Calculated properties

SiTeS [I2_12_12_1, #24]
functional: PET-OMAD-S (machine-learned potential)
Hill shear modulus: 16.02 GPa
modulus of elasticity (Hill average): 38.27 GPa
max. Γ phonon freq. (computed cell): 492.6 1/cm
polycrystalline Poisson's ratio ν (Hill average): 0.194
longitudinal acoustic velocity (polycrystalline average): 3.328 km/s
polycrystalline transverse sound velocity: 2.050 km/s

Mg2CdZnTe4 [R3m, #160]
functional: PBEsol
calculated bandgap: 1.1 eV